Calculated properties

* HfTi2MoN4 (P3m1, #156), pressure: 6 GPa: GGA-PBEsol theoretical band gap 0.00 eV